DFT results

## bare Cu(111), reaction [C8H17O3P]H* + Ru(EtCp)2 → [C8H17O3P]Ru(EtCp)* + EtCpH (Ru(EtCp)2 = bis(ethylcyclopentadienyl)ruthenium) at a full inhibitor layer of octylphosphonic acid (bound by OctPO3H2 → PC8H18O3* + ½ H2; 5.4 per nm²), less one molecule per cell,, 1.48 nm² cell
r2SCAN+rVV10 results
remark: not checked against measurements; from a constrained structure, not a true saddle; the reference layer relaxed to a lower form
transition-state energy (relative to the separated reactants): 7.03 eV
activation barrier (from the adsorbed state): 7.54 eV

## amorphous HfO2 with 6.7 OH per nm², reaction O-H* + HfCpCl3 → O-HfCl3* + CpH (HfCpCl3 = trichloro(cyclopentadienyl)hafnium) at a full inhibitor layer of acetylacetone (enol) (bound by Hacac + OH* → C5H7O2* + H2O; 3.3 per nm²), less one molecule per cell,, 1.19 nm² cell
r2SCAN+rVV10 results
remark: not checked against measurements; one patch of a glass that a learned potential made
transition-state energy (relative to the separated reactants): 0.88 eV
activation barrier (from the adsorbed state): 1.39 eV
shift of the transition-state energy by the inhibitor (inhibited less uninhibited surface, each at its best site): 2.12 eV
reaction energy (from the separated reactants to the adsorbed products): 0.15 eV
reaction energy (from the separated reactants to the separated products): -1.45 eV

## bare TiN(100), reaction [C5H7O2]* + TiCl4 → Cl* + [C5H7O2]TiCl3* at a full inhibitor layer of acetylacetone (enol) (bound by Hacac → C5H7O2* + ½ H2; 3.4 per nm²), less one molecule per cell,, 1.78 nm² cell
r2SCAN+rVV10 results
remark: not checked against measurements; from a constrained structure, not a true saddle; the top may be a constrained point on the way into the layer
transition-state energy (relative to the separated reactants): -0.52 eV

## OH/H-terminated Si(100)-(2×1) (one of each per dimer, all OH on the same side of the dimer row), reaction O-H* + MoCl5 → O-MoCl4* + HCl at a full inhibitor layer of (dimethylamino)trimethylsilane (bound by SiMe3(NMe2) + H* → SiC3H9* + C2H7N; 3.4 per nm²), less one molecule per cell,, 1.18 nm² cell
rev-vdW-DF2//r2SCAN+rVV10 results
remark: not checked against measurements; its electronic state is in doubt
transition-state energy (relative to the separated reactants): 0.37 eV
shift of the transition-state energy by the inhibitor (inhibited less uninhibited surface, each at its best site): 1.20 eV

## native oxide of molybdenum, modeled as amorphous MoO3 with 4.1 OH per nm², reaction Ru(tmm)(CO)3 → Ru(tmm)(CO)2* + CO (Ru(tmm)(CO)3 = tricarbonyl(trimethylenemethane)ruthenium) at a full inhibitor layer of ethanol (bound by EtOH + OH* → C2H5O* + H2O; 3.4 per nm²), 1.46 nm² cell
r2SCAN+rVV10 results
remark: not checked against measurements; from a constrained structure, not a true saddle; one patch of a glass that a learned potential made
transition-state energy (relative to the separated reactants): 1.09 eV
activation barrier (from the adsorbed state): 1.81 eV
shift of the transition-state energy by the inhibitor (inhibited less uninhibited surface, each at its best site): 0.30 eV

## clean Ru(0001), reaction [C8H20NSi]* + HfCp(NMe2)3 → NMe2* + [C8H20NSi]Hf(C5H5)(NMe2)2* (HfCp(NMe2)3 = (cyclopentadienyl)tris(dimethylamido)hafnium) at a full inhibitor layer of butyl(dimethylamino)dimethylsilane (bound by SiMe2(nBu)(NMe2) → SiC8H20N* + ½ H2; 1.9 per nm²), 1.57 nm² cell
r2SCAN+rVV10 results
remark: not checked against measurements; from a constrained structure, not a true saddle
transition-state energy (relative to the separated reactants): 2.14 eV
activation barrier (from the adsorbed state): 2.92 eV

## clean W(110), reaction HfCl4 → HfCl3* + Cl* at a full inhibitor layer of 1-octanethiol (bound by OctSH → C8H17S* + ½ H2; 6.1 per nm²), less one molecule per cell,, 1.48 nm² cell
r2SCAN+rVV10 results
remark: not checked against measurements; the inhibitors move aside, over an unknown barrier; the top may be a constrained point on the way into the layer
transition-state energy (relative to the separated reactants): 0.80 eV
shift of the transition-state energy by the inhibitor (inhibited less uninhibited surface, each at its best site): 3.82 eV

## amorphous SiO2 surface with an OH density of 4.1 nm⁻², reaction [C2H3O2]* + Mo(MeCp)(CO)2(NO) → [C2H3O2]Mo(MeCp)(CO)(NO)* + CO (Mo(MeCp)(CO)2(NO) = dicarbonyl(methylcyclopentadienyl)(nitrosyl)molybdenum) at a full inhibitor layer of acetic acid (bound by AcOH + OH* → C2H3O2* + H2O; 3.4 per nm²), less one molecule per cell,, 1.45 nm² cell
HSE06-D3(BJ)//r2SCAN+rVV10 results
remark: not checked against measurements; from a constrained structure, not a true saddle; one patch of a glass that a learned potential made; the slab has a lower form
transition-state energy (relative to the separated reactants): 0.84 eV
activation barrier (from the adsorbed state): 1.62 eV

## bare Mo(110), reaction MoF6 → MoF6* (between the inhibitors) at a full inhibitor layer of trimethoxy(propyl)silane (bound by Si(nPr)(OMe)3 → SiC5H13O2* + CH2O* + ½ H2; 2.0 per nm²), 1.54 nm² cell
optB88-vdW//r2SCAN+rVV10 results
remark: not checked against measurements; the top may be a constrained point on the way into the layer
transition-state energy (relative to the separated reactants): -1.73 eV

## wurtzite CoO(0001) with 5.7 bridging OH per nm² (a model of cobalt's native oxide), reaction O-[C3H9Si]* + HfCl4 → O-HfCl3* + [C3H9Si]Cl at a full inhibitor layer of (dimethylamino)trimethylsilane (bound by SiMe3(NMe2) + H* → SiC3H9* + C2H7N; 2.8 per nm²), less one molecule per cell,, 1.40 nm² cell
optB88-vdW//r2SCAN+rVV10 results
remark: not checked against measurements; a higher saddle may lie on the way; from a constrained structure, not a true saddle; this method nearly closes the oxide's gap
transition-state energy (relative to the separated reactants): -1.01 eV
activation barrier (from the adsorbed state): 2.23 eV

## bare cubic TaN(100), distorted, reaction [C6H6N]* + Ta(NMe2)5 → NMe2* + [C6H6N]Ta(NMe2)4* (Ta(NMe2)5 = pentakis(dimethylamido)tantalum) at a full inhibitor layer of aniline (bound by aniline → C6H6N* + ½ H2; 3.9 per nm²), less one molecule per cell,, 1.54 nm² cell
rev-vdW-DF2//r2SCAN+rVV10 results
remark: not checked against measurements; from a constrained structure, not a true saddle; its electronic state is in doubt; the ideal slab's distortion is peculiar to this cell
transition-state energy (relative to the separated reactants): 5.30 eV
activation barrier (from the adsorbed state): 6.16 eV

## amorphous Al2O3 surface with an OH density of 7.2 nm⁻², reaction O-[C6H12BO2]* + MoO2Cl2 → O-MoOCl2(O[C6H12BO2])* at a full inhibitor layer of pinacolborane (bound by HBpin + H* → BC6H12O2* + H2; 2.7 per nm²), less one molecule per cell,, 1.11 nm² cell
HSE06-D3(BJ)//r2SCAN+rVV10 results
remark: not checked against measurements; one patch of a glass that a learned potential made; the slab has a lower form
transition-state energy (relative to the separated reactants): 0.71 eV
activation barrier (from the adsorbed state): 2.35 eV
reaction energy (from the separated reactants to the adsorbed products): -0.31 eV